Compound  Space group  Theory  Remark  Enthalpy of formation [eV per atom]  experimental value
TaNbS2Se2  P3m1  GGA-PBE  doubtful: it includes the strain energy of another functional's geometry  -0.97  -
SnO2  C2/c  PBE+D3(BJ)  -  -1.22  SnO2 (P42/mnm): formation enthalpy = -577.6 kJ/mol (298 K)
TiNbGe2Si2  C2  GGA-PBE  doubtful: it includes the strain energy of another functional's geometry  -0.41  -
α-NaS  P-62m  GGA-PBE  -  -0.83  formation enthalpy = -48.1 kcal/mol, or -1.04 eV/atom (298 K)